Calculated properties

InBNSb(11-20) slab (space group P3m1), film 5.4 angstroms in thickness by rev-vdW-DF2 -> electronic density of states near the Fermi level (within about 0.2 eV) 0.275 states/eV per atom
tin antimonide(100) slab (space group P4/mmm), film 15.5 angstroms in thickness by PBE -> electronic density of states near the Fermi level (within about 0.2 eV) 0.534 states/eV per atom
Pt4InSb(010) slab (space group C2/m), film 4.0 angstroms in thickness by PBE -> electronic density of states near the Fermi level (within about 0.2 eV) 0.526 states/eV per atom
HfZr5N6 (space group C2/m), (010) surface, 14.5 Å film by PBEsol -> electronic density of states near the Fermi level (within about 0.2 eV) 0.361 states/eV per atom